Simulation summary

1. Pt4NiAg [P4/mmm]: PBEsol lowest optical-branch frequency at the BZ center (negative for an imaginary mode) 56.11 cm^-1
2. monoclinic ordered Sc₀.₂In₀.₈N(0 1 0) slab [Cm], 3.5 Å film: PBEsol surface energy σ 1.3 J/m2